DFT results

According to DFT (LDA), the V_C^× defect in rhombohedral Y5C (R-3m) (24-atom cell) has an average DOS within approximately ±0.4 eV of the Fermi level of 1.377 states/eV per atom.